DFT results

According to rev-vdW-DF2, the reaction MoCp(CO)(NO)* → Mo(CO)(NO)* + (Cp)* on Mo(111) (remark: this method missed its lab check; DFT didn't follow the whole path) has an activation energy from the adsorbed reactant of 1.20 eV.
At the optB88-vdW//rev-vdW-DF2 level, the reaction SiHCl3* → SiCl3* + H* on Ni/Si-terminated NiSi(111) precovered with 1.3 iPr-amd per nm² (1.54 nm² cell, iPr-amd: N,N'-diisopropylacetamidinate) (remark: the same calculation in rev-vdW-DF2 missed its lab check on clean surfaces' barriers; the layer rearranges into a higher form than its reference, and a lower one may exist) shows an activation energy from the adsorbed reactant of 0.59 eV and a TS energy vs. gas-phase reactant of -0.06 eV.
At the optB88-vdW//rev-vdW-DF2 level, the reaction HI* → H* + I* on Ru(0001) precovered with 1.3 hfac per nm² (1.59 nm² cell, hfac: hexafluoroacetylacetonate) (remark: the same calculation in rev-vdW-DF2 missed its lab check on clean surfaces' barriers; the saddle is mainly another motion than the bond's breaking) shows an activation energy from the adsorbed reactant of 0.09 eV and a reverse E<sub>a</sub> relative to isolated adsorbed products of 2.21 eV.
According to optB88-vdW//rev-vdW-DF2, AlH<sub>2</sub>F_ads → AlHF_ads + H_ads on aluminum-terminated Ni<sub>2</sub>Al<sub>3</sub>(10-11) (remark: the same calculation in rev-vdW-DF2 missed its lab check) has an activation energy from the adsorbed reactant of 0.40 eV and a TS energy vs. gas-phase reactant of -1.94 eV.